Calculated properties

- surface-fluorinated (1̄11)-oriented monoclinic HfO₂ (fluorine areal density 18.3 nm⁻²), N atom (bonded to 2 C and Ta; N-C 1.45 to 1.46 Å, N-Ta 1.94 Å; one of 2 alike) of intact adsorbed Ta(NMe2)5, surface coverage 0.76 nm⁻²: r2SCAN+rVV10 (remark: the surface is metastable, as it has a lower form; a bond of the surface opens) height relative to the topmost heavy atom of the surface before adsorption 4.0 Å
- the reaction Co(acac)3* → Co(acac)2* + acac* on Si-terminated CoSi2(111) precovered with 5.4 Cl per nm², 1.49 nm² cell, acac: acetylacetonate: harmonic transition-state theory on optB88-vdW//rev-vdW-DF2 (remark: the same calculation in rev-vdW-DF2 missed its lab check on clean surfaces' barriers; the barrier may be far too high, as the path may not begin at the reactant's lowest pose; a lower path may have been missed; DFT didn't follow the whole path; may be too fast, as any rise to the separated fragments isn't counted) log10 of the rate constant of the forward reaction in s⁻¹ at 200 °C 5.4, log10 of the rate constant of the forward reaction in s⁻¹ at 300 °C 6.9, log10 of the rate constant of the forward reaction in s⁻¹ at 400 °C 8.0, log10 of the probability of reaction per impinging gas molecule at 300 °C, provided the layer does not block it -2.4
- cubic diamond (C), substitutional zirconium, charge -1, spin 1/2, about D2d symmetry, nucleus: C with 4 C at 1.53 to 1.55 Å, 4.38 Å from the atom with the most spin, mean of 8 alike: HSE06 A(¹³C) principal value (smallest in magnitude) 7.54 MHz, intermediate-magnitude principal value of the ¹³C hyperfine tensor 7.69 MHz, largest-magnitude principal value of the ¹³C hyperfine tensor 8.36 MHz, part of the ¹³C hyperfine constant a_iso due to core-electron spin polarization 0.14 MHz
- amorphous indium-zinc oxide (1:2 In:Zn), In atom (with a share of the trapped electrons; neighbours O at 2.08, 2.14 and 2.24 Å; nearest metal Zn at 2.46 Å; 3.08 Å from the defect) at an O vacancy holding one H (charge -1; as H on metal; the missing O was bonded to 3 Zn; nearest metals Zn at 1.7 Å, Zn at 1.7 Å, Zn at 2.8 Å, Zn at 3.1 Å and In at 3.1 Å): HSE06 on r2SCAN geometries (remark: such values missed their lab check, which had only other elements; a learned potential made the glass; it may ionize in a larger cell; metals trap two of the electrons, and in HSE06 such forms are almost never as stable as charge +1; includes a lasting rearrangement of the glass) ¹¹⁵In NQCC (C_Q) -373 MHz, asymmetry ηQ of the quadrupole coupling tensor 0.51
- Al-doped antipolar orthorhombic Pbca Hf₀.₅Zr₀.₅O₂ with 12.5% Al on the cation sites and 3.12% charge-compensating O vacancies on the O sites, Hf₁₄Zr₁₄Al₄O₆₂ SQS supercell, one configuration, matched to the polar phase's (111) plane at -2% biaxial strain, own lowest-energy orientation: HSE06 on r2SCAN+rVV10 geometries (remark: not checked against measurements) theoretical bandgap (counting any defect levels) 5.40 eV
- wurtzite GaN (space group P63mc), Al on Ga's site next to P on N's site, net spin 1 μB at charge +1 and 0 μB at charge 0: DD-r2SCAN (remark: the pair isn't bound at some charges; from an extrapolated curve; such barriers missed their lab check, and real ones can be far lower) classical hole capture barrier at charge 0 from the configuration coordinate diagram 0.00 eV, activation barrier for capture of a hole at charge 0, Marcus model 0.00 eV
- ZnO, lithium-sodium pair (Li_Zn–Na_Zn), charge -1, spin 1/2, about C1 symmetry, nucleus: Zn with 4 O at 1.94 to 2.01 Å, 2.01 Å from the atom with the most spin: PBEsol on HSE06 geometries ⁶⁷Zn electric quadrupole coupling e²qQ/h 6.15 MHz, Voronoi atomic spin population ρ 0.017 electrons
- hydroxylated α-Al₂O₃(0001) (5.1 nm⁻² terminal OH, 5.1 nm⁻² bridging OH), etch step *Al + *OH + HI(g) → *Al-I + H2O(g) (HI turning OH into H2O), simulation box with 1.37 nm² in-plane area: r2SCAN+rVV10 zero-point energy correction to the reaction energy from separated reactants to separated products 0.08 eV
- amorphous gallium-zinc oxide (5:1 Ga:Zn), O atom (bonded to 2 Ga and 1 Zn; to 3 Ga and 1 Zn without the defect; 3.11 Å from the defect) at an O vacancy holding one H (charge +1; as H on metal; the missing O was bonded to 3 Ga; nearest metals Ga at 1.8 Å, Ga at 2.3 Å, Ga at 3.1 Å, Zn at 3.1 Å and Ga at 3.5 Å): r2SCAN (remark: such values missed their lab check; a learned potential made the glass) C_Q(¹⁷O) 6.02 MHz, asymmetry ηQ of the quadrupole coupling tensor 0.33
- oxygen vacancy near the interface of germanium (001) with HfO₂, 0.4 Å into the amorphous HfO2 from interface 1, the upper (001) face of Ge against HfO2, at a site bonded to 2 Ge + 1 Hf: HISS (remark: one site in one model; includes a wider rearrangement of the stack; the carrier is trapped on other atoms nearby; the same calculation in HSE06 missed its lab check) effective correlation energy U for defect charge q = 0 1.74 eV
- CH4 adsorbed on Al-terminated γ-TiAl(110) precovered with 4.4 Al(CH3) per nm², 1.37 nm² cell: RPBE//rev-vdW-DF2 (remark: the same calculation in rev-vdW-DF2 missed its lab check on clean surfaces) chemisorption or physisorption energy (negative if bound) 0.18 eV, coverage-induced change in adsorption energy from the clean surface (positive if weaker) 0.14 eV
- NH2NH adsorbed on Rh(211) precovered with 1.7 (Cp) per nm², 1.78 nm² cell: rev-vdW-DF2 (remark: this method missed its lab check on clean surfaces; the search may have missed a lower arrangement of the layer; the clean surface was searched harder than the layer; the clean surface's cell may differ in width) coverage-induced change in adsorption energy from the clean surface (positive if weaker) 0.25 eV
- clean bixbyite In₂O₃(111) surface, surface O atom (bonded to 2 In, and to Si of the adsorbate; 0.2 Å above the adsorbate-free surface's top heavy atom) beside reacted SiHCl3 (split into Cl2HSi (on O) and Cl (on In)), surface coverage 0.56 nm⁻²: r2SCAN+rVV10 (remark: other products may be lower) shortest O–In bond length 2.34 Å, longest O–In bond length 2.35 Å, bond length between surface O and adsorbate Si 1.61 Å
- 4H-SiC (space group No. 186), nitrogen-oxygen pair (N_C–O_C), hexagonal and quasi-cubic C sites, net spin 1 μB at charge 0 and 0 μB at charge -1, metastable configuration at charge -1: r2SCAN (remark: one charge is never the lowest (negative U); one charge would lose its carrier to a band; from an extrapolated curve; such barriers missed their lab check, and real ones can be far lower) classical hole capture barrier at charge -1 from the configuration coordinate diagram 1.30 eV
- Cu₃Al (space group No. 59), suspended (001)-oriented film, 1.34 nm in thickness,, a shorter than b, 12 atomic layers, Al/Cu-terminated on both faces, cut 0.77 Å above the next Cu layer, 300 K, current along [010]: RPBE on rescaled r2SCAN geometries (remark: not checked against measurements) conductance per unit width in the ballistic limit (Fermi energy shifted by -0.2 eV) 13.5 G₀/nm, conductance per unit width in the ballistic limit (Fermi energy shifted by -0.1 eV) 12.1 G₀/nm, conductance per unit width in the ballistic limit (Fermi energy shifted by +0.1 eV) 13.8 G₀/nm, conductance per unit width in the ballistic limit (Fermi energy shifted by +0.2 eV) 14.0 G₀/nm
- B in place of Ga at the 180° domain wall on (11-20) in wurtzite GaN, the armchair inversion boundary, charge 0, one defect per 114 Å² of wall: r2SCAN+rVV10 shortest B bond length at the most stable site at the domain wall 1.62 Å, net Bader charge of B at its preferred position at the wall 2.21 e, shortest bond length of B in the energetically favoured domain 1.66 Å, QTAIM (Bader) net charge of B in its favored domain 2.19 e